Computed values

Within DFT (PBEsol), a sheet of CuCrO4 is found to have an energy of formation of -1.12 eV/atom.
W2Ni (#225) was studied in AM05, where its energy of formation equals 0.87 eV/atom.